DFT results

1. Mg_3 cluster on the clean GaAs(110) surface, most stable 3D or vertical isomer: r2SCAN+rVV10 smallest Mg-Mg separation within the cluster 2.87 Å, distance to the nearest surface Ga atom 2.74 Å, cluster charge by Bader (QTAIM) partitioning 1.86 e, total Hirshfeld spin moment of the cluster 0.0 μB, metal–support adhesion energy of the whole cluster, with the free cluster held in its adsorbed shape (positive if bound) 3.00 eV
2. Mg_5 cluster on the clean RuO₂(110) surface, energetically preferred flat adsorption geometry: GGA-PBEsol (remark: the slab's magnetism may be an artefact) smallest Mg-Mg separation within the cluster 2.83 Å, distance to the nearest surface O atom 1.97 Å, cluster charge by Bader (QTAIM) partitioning 6.87 e, total Hirshfeld spin moment of the cluster 0.0 μB, metal–support adhesion energy of the whole cluster, with the free cluster held in its adsorbed shape (positive if bound) 13.65 eV
3. 5-atom Mg cluster on the Mo(110) surface, most stable 3D or vertical isomer: r2SCAN+rVV10 smallest Mg-Mg separation within the cluster 2.95 Å, distance to the nearest surface Mo atom 2.71 Å, cluster charge by Bader (QTAIM) partitioning 3.86 e, total Hirshfeld spin moment of the cluster 0.0 μB, metal–support adhesion energy of the whole cluster, with the free cluster held in its adsorbed shape (positive if bound) 8.90 eV
4. a 6-atom Mg cluster on bare Ge(100), with buckled dimers (p(2×2)), lowest heaped or upright form: r2SCAN+rVV10 (remark: may include a change of the surface itself; an atom lies within the surface) smallest Mg-Mg separation within the cluster 2.85 Å, distance to the nearest surface Ge atom 2.60 Å, total Hirshfeld spin moment of the cluster 0.0 μB, metal–support adhesion energy of the whole cluster, with the free cluster held in its adsorbed shape (positive if bound) 9.92 eV